First-principles data

Calculations on a silicon dangling bond with two O back-bonds and one Si back-bond near the SiO2/Si(110) interface (1.4 Å into the amorphous SiO2 from interface 1, total charge +1, reaction: Si-H + H in a bond of the channel → bare Si + H2) with HISS (remark: one path at one site in one model; the same calculation in HSE06 missed its lab check) yield an activation energy of the forward reaction of 1.64 eV, an energy of the transition state relative to the final state of 1.38 eV and a reaction energy ΔE_r (E_FS − E_IS) of 0.26 eV.

Calculations on a silicon dangling bond with three carbon back bonds near the interface between SiO2 and the polar surfaces of 4H-SiC (0.8 Å into the 4H-SiC from interface 1, the Si face, (0001), of 4H-SiC against SiO2, total charge 0, reaction: Si-H + H2O → Si-OH + H2) with HISS (remark: one path at one site in one model; not checked against measurements) yield an activation energy of the forward reaction of 2.19 eV, an energy of the transition state relative to the final state of 2.20 eV and a reaction energy ΔE_r (E_FS − E_IS) of -0.01 eV.

Calculations on a-Al2O3/a-InGa3Zn2O8 interface with a nearby oxygen vacancy (2.0 Å into the amorphous Al2O3 from interface 1, total charge +1, reaction: H in the O vacancy → the vacancy + H on a nearby anion) with r2SCAN meta-GGA (remark: one path at one site in one model; not checked against measurements) yield an activation energy of the forward reaction of 2.42 eV.

With r2SCAN meta-GGA, we obtain for a normal Ge-Ge bond near the interface between nitrided GeO2 and Ge(001) (1.1 Å into the Ge from interface 2, total charge 0, reaction: Ge-Ge + H2 → Ge-H + H-Ge) (remark: one path at one site in one model; not checked against measurements) an activation energy of the forward reaction of 2.56 eV, an energy of the transition state relative to the final state of 1.75 eV and a reaction energy ΔE_r (E_FS − E_IS) of 0.81 eV.

With HISS, we obtain for regular network O atom close to the interface of amorphous HfO2 on amorphous In2O3 (4.2 Å into the amorphous In2O3 from interface 2, total charge +1, reaction: O-H → H on another O, sought towards the channel's middle) (remark: one path at one site in one model; an end point may not be fully relaxed; may include a change elsewhere in the stack; the reactants have a lower arrangement; not checked against measurements) an activation energy of the forward reaction of 0.43 eV and a reaction energy ΔE_r (E_FS − E_IS) of -0.04 eV.

Calculations on a dangling bond of N3≡Ga• type near the SiO2 interface with both polar faces of GaN (0.7 Å into the GaN from interface 1, the Ga face, (0001), of GaN against SiO2, total charge 0, reaction: among the atoms of Ga• + HF, a step that breaks N-Ga, Ga-F and O-H and forms Ga-H, Ga-F and Ga-O) with r2SCAN meta-GGA (remark: one path at one site in one model; a more direct path may be much lower; more than one step, with one saddle converged; not checked against measurements) yield an activation energy of the forward reaction of 1.80 eV and an energy of the transition state relative to the final state of 0.61 eV.

With r2SCAN meta-GGA, we obtain for a Si dangling bond (backed by three Si, a centre of the Pb family) near the interface of Si2N2O/Si(001) (0.8 Å into the Si from interface 1, total charge 0, reaction: Si-H + HF → Si-F + H2) (remark: one path at one site in one model; an end point may not be fully relaxed; not checked against measurements) an activation energy of the forward reaction of 0.33 eV, an energy of the transition state relative to the final state of 1.24 eV and a reaction energy ΔE_r (E_FS − E_IS) of -0.91 eV.

Calculations on a-HfO2/a-InGa3Zn2O8 interface with a nearby oxygen vacancy (1.4 Å into the amorphous InGa3Zn2O8 from interface 1, total charge +1, reaction: H in the O vacancy → the vacancy + H on a nearby anion) with r2SCAN meta-GGA (remark: one path at one site in one model; not checked against measurements) yield an activation energy of the forward reaction of 0.77 eV, an energy of the transition state relative to the final state of 1.32 eV and a reaction energy ΔE_r (E_FS − E_IS) of -0.55 eV.

Calculations on an O vacancy near the interface of amorphous SiO2 on amorphous InGaZnO4 (model 2) (5.4 Å into the amorphous SiO2 from interface 1, total charge 0, reaction: Si-Si + H2 → Si-H + H-Si) with r2SCAN meta-GGA (remark: one path at one site in one model; may include a change elsewhere in the stack; not checked against measurements) yield an activation energy of the forward reaction of 2.11 eV, an energy of the transition state relative to the final state of 2.57 eV and a reaction energy ΔE_r (E_FS − E_IS) of -0.46 eV.

Calculations on a normal Si-Si bond near the interface between SiO2 and Si0.75Ge0.25(001) strained to the Si lattice constant (1.6 Å into the Si0.75Ge0.25 from interface 1, total charge 0, reaction: Si-Si + NH3 → Si-NH2 + H-Si) with RPBE (remark: one path at one site in one model; the start differs between HSE06 and r2SCAN; not checked against measurements) yield an activation energy of the forward reaction of 2.39 eV and a reaction energy ΔE_r (E_FS − E_IS) of 0.87 eV.

Calculations on a vacant N site near the interface of Si3N4 on both polar faces of GaN (1.4 Å into the amorphous Si3N4 from interface 2, the N face, (000-1), of GaN against Si3N4, total charge +1, reaction: the N vacancy + H2 → 2 H on its cations) with HISS (remark: one path at one site in one model; the bonds that change differ from those named; the reactants have a lower arrangement; not checked against measurements) yield an activation energy of the forward reaction of 0.80 eV and a reaction energy ΔE_r (E_FS − E_IS) of -0.58 eV.

With r2SCAN meta-GGA, we obtain for a trivalent silicon center bonded to two Si and one O near the interface of (001) silicon with a SiO2 interlayer capped by HfO2 (model 2) (0.5 Å into the Si from interface 1, the upper (001) face of Si against SiO2, total charge +1, reaction: Si-H + H on an anion → bare Si + H2) (remark: one path at one site in one model; the reactants have a lower arrangement; the same calculation in HSE06 missed its lab check) an activation energy of the forward reaction of 0.74 eV and a reaction energy ΔE_r (E_FS − E_IS) of 0.01 eV.

With HISS, we obtain for a regular Zn-O bond near the interface of amorphous HfO2 on amorphous In3GaZn2O8 (0.4 Å into the amorphous HfO2 from interface 2, total charge 0, reaction: Zn-O + H2 → Zn-H + H-O) (remark: one path at one site in one model; the bonds that change differ from those named; not checked against measurements) an activation energy of the forward reaction of 1.07 eV, an energy of the transition state relative to the final state of 1.00 eV and a reaction energy ΔE_r (E_FS − E_IS) of 0.07 eV.

With r2SCAN meta-GGA, we obtain for a-Al2O3/a-InGaZnO4 interface with a nearby oxygen vacancy (1.4 Å into the amorphous Al2O3 from interface 2, total charge +2, reaction: H in the O vacancy + H on a nearby anion → the vacancy + H2) (remark: one path at one site in one model; the start differs between HSE06 and r2SCAN; not checked against measurements) an activation energy of the forward reaction of 1.29 eV.

With HSE06 hybrid DFT, we obtain for threefold-coordinated Si with back bonds to one Ge, one O and one Si near the interface of HfO2/SiO2 on Si-strained Si0.75Ge0.25(001) (0.6 Å into the Si0.75Ge0.25 from interface 1, the upper (001) face of Si0.75Ge0.25 against SiO2, total charge 0, reaction: Si-H + NH3 → Si-NH2 + H2) (remark: one path at one site in one model; the molecule starts bonded to another atom; an end point may not be fully relaxed; more than one step, with one saddle converged; not checked against measurements) an activation energy of the forward reaction of 3.78 eV.

With r²SCAN+rVV10, we obtain for an As dangling bond (back-bonds to one As, one Ga and one In) near Al2O3 on In0.5Ga0.5As(001) with an As-terminated surface (1.3 Å into the In0.5Ga0.5As from interface 1, the upper As-terminated (001) face of In0.5Ga0.5As against Al2O3, total charge 0, reaction: As-H + HF → As-F + H2) (remark: one path at one site in one model; an end point may not be fully relaxed; more than one step, with one saddle converged; the path dips below its start; not checked against measurements) an activation energy of the forward reaction of 1.33 eV.